Computed values

dried amorphous SiO₂ with 1.4 × 10¹⁴ free OH/cm² and strained, exposed surface Si, reaction BuSH → SBu* + H* (by S-H scission, opening one of the surface's Si-O bonds; BuSH = butanethiol), 1.45 nm² cell, gas at 10 Pa; transition-state theory on ωB97M-V//r²SCAN+rVV10 (remark: r2SCAN+rVV10 missed its lab check on sticking probabilities; one patch of a glass that a learned potential made; the product can fall back, so it assumes a further step that takes 1 s; the slab has a lower form); log10 of the net rate per site in s⁻¹, ignoring competing reactions (150 °C): 4.3; log10 of the net rate per site in s⁻¹, ignoring competing reactions (250 °C): 3.4; log10 of the net rate per site in s⁻¹, ignoring competing reactions (350 °C): 0.8; log10 of the net rate per site in s⁻¹, ignoring competing reactions (450 °C): -1.2
initially bare Si0.5Ge0.5(100), with buckled dimers (p(2×2)), after adsorbing 1.6 F per nm², removal of one surface atom as SiF(g), 1.23 nm² cell; rev-vdW-DF2//r²SCAN+rVV10 (remark: not checked against measurements; an upper bound; one random arrangement of the alloy); removal energy (at the easiest site found, with any ligands taken from the surface): 4.35 eV
a-InGaZnO (In:Ga:Zn = 4:1:1), O atom (bonded to 2 In and 1 Zn; 3.17 Å from the defect) at interstitial H (charge -1; as H on metal; nearest metals In at 1.8 Å, In at 2.1 Å, Zn at 2.2 Å, Zn at 2.8 Å and Ga at 3.0 Å); r²SCAN (remark: such values missed their lab check; a learned potential made the glass; the structure isn't a minimum in HSE06; usually not the lowest form at this charge); quadrupole coupling C_Q of ¹⁷O: 2.10 MHz; field-gradient asymmetry η: 0.57
beta-Si₃N₄ (P6₃/m), Si-site Ca (Ca_Si), charge -2, no free-carrier scattering, 1e20 defects/cm³; HSE06 (partly with r²SCAN force constants) + T-matrix and Boltzmann transport (remark: the same calculation in r2SCAN missed its lab check on dopants that give free carriers; the defect's scattering is probably a little low; this method makes the pure crystal's conductivity far too high); mean phonon-defect scattering rate (2 THz): 9.3 ns⁻¹; mean phonon-defect scattering rate (3 THz): 260 ns⁻¹; mean phonon-defect scattering rate (4 THz): 200 ns⁻¹; mean phonon-defect scattering rate (6 THz): 260 ns⁻¹; mean phonon-defect scattering rate (8 THz): 210 ns⁻¹; mean phonon-defect scattering rate (12 THz): 170 ns⁻¹
interstitial B at the Σ5 (210)[001] symmetric tilt grain boundary in L12 Al3Sc, one solute atom per 1.12 nm²; RPBE (remark: not checked against measurements); Rice-Wang change in the work of separation per solute atom (negative if embrittling) (solute left where the cleavage finds it): 0.06 eV
Hf1 O2 (Pca2₁), Sn hopping between interstitial positions, path: the lowest for long-range travel along one line, charge 0; HSE (remark: a rival form or path lies close; not checked against measurements); lowest principal value of the saddle's elastic dipole less the ground state's orientation average (positive if it expands the crystal): -18.7 eV; middle principal value of the saddle's elastic dipole less the ground state's orientation average (positive if it expands the crystal): 1.3 eV; highest principal value of the saddle's elastic dipole less the ground state's orientation average (positive if it expands the crystal): 11.8 eV
N2 O1 Si2 (Cmc2₁), Pd interstitial (Pdᵢ), in the growth that favours it most, with chemical potentials relative to the elements of -0.25 eV for Pd; r²SCAN with HSE06 band edges (remark: a lower state may be missing; an unsure finite-size correction; not checked against measurements); formation energy with Fermi level at valence band top (charge +2): -0.03 eV; formation energy with Fermi level at valence band top (charge -3): 21.03 eV; formation energy with Fermi level at valence band top (charge -4): 27.33 eV
HCl-treated amorphous Al₂O₃ (bare before treatment, 2.7 HCl/nm² adsorbed), removal of one surface atom as H2O(g), 1.11 nm² cell; RPBE//r²SCAN+rVV10 (remark: not checked against measurements; a rebuilt layer, which a real surface needn't reach; an upper bound; one patch of a glass that a learned potential made); removal energy (at the easiest site found, with any ligands taken from the surface): 1.40 eV
Ta (Im-3m), (7 7 -2) face, unreconstructed, vicinal to (110); RPBE on rescaled PBEsol geometries (remark: not checked against measurements); work function: 4.20 eV
InGaZnO₄ in the amorphous state, Zn atom (bonded to 4 O; 3.75 Å from the defect) at an O vacancy holding one H (charge +1; as H on metal; the missing O was bonded to 2 Ga and 1 Zn; nearest metals Ga at 1.8 Å, Zn at 2.0 Å, Ga at 2.8 Å, In at 2.9 Å and In at 3.4 Å); r²SCAN (remark: not checked against measurements; a learned potential made the glass; includes a lasting rearrangement of the glass; without the cell's charged background, about 0.2 eV higher per unit of positive charge; with the core hole its sign may differ); initial-state Zn 1s binding-energy shift (relative to its element's mean in the defect-free film): -0.10 eV; initial-state Zn 1s binding-energy shift (relative to the same atom without the defect): -0.04 eV
Si-O scission by HF with H₃O⁺ (aqueous, HSQ cluster model SiH₃-OSiH₃), 3 further explicit waters, etchant at 1 mol/L, its parts already together, associative path; PBE0-D3(BJ)/SMD//B3LYP-D4 (remark: this method missed its lab check; in ωB97M-V/SMD it lies below a neighboring minimum, so is no barrier from that side); Gibbs energy of the first transition state relative to the separated reactants (Si-F forms and 2 H transfers, 25 °C): 54.4 kJ/mol; Gibbs energy of the second transition state relative to the separated reactants (H transfer, 25 °C): 49.6 kJ/mol
amorphous In-Ga-Zn oxide (In:Ga:Zn = 1:1:4), O atom (of a hydroxyl; neighbours In at 2.27 Å (which has 6 O), In at 2.32 Å (6 O), In at 2.44 Å (5 O); H at 1.004 Å; 1.0 Å from the defect) at interstitial H (charge -1; as a hydroxyl; nearest metals Ga at 2.5 Å, In at 2.5 Å, In at 2.6 Å, In at 2.7 Å and Zn at 2.8 Å); HSE06 ΔSCF on r²SCAN geometries (remark: a learned potential made the glass; it may ionize in a larger cell; metals trap two of the electrons, and in HSE06 such forms are almost never as stable as charge +1; includes a lasting rearrangement of the glass; without the cell's charged background, about 0.2 eV higher per unit of positive charge); core-level O 1s binding-energy shift (relative to its element's mean in the defect-free film): 0.46 eV